| formula | symmetry | case | method | remark | height of F above the film's highest atom [Å] | shortest distance from adsorbed F to Al [Å] |
|---|---|---|---|---|---|---|
| aluminum (Al) | Fm-3m | free-standing (111) slab, 0.69 nm thick,, 3 atomic layers, with 7.3 F atoms/nm² adsorbed in an ordered layer on the top face | r²SCAN | partly reconstructed from the ideal cut | 1.24 | 1.87 |